Calculated properties

Co2RhIrSe8 (space group #10) by r2SCAN+SOC -> orbital moments (spins along b, Rh) 0.013 μB, orbital moments (spins along b, Ir) 0.008 μB, orbital moments (spins along [−0.26 0 1], Co) 0.074 μB, orbital moments (spins along [−0.26 0 1], Rh) 0.012 μB, orbital moments (spins along [−0.26 0 1], Ir) 0.018 μB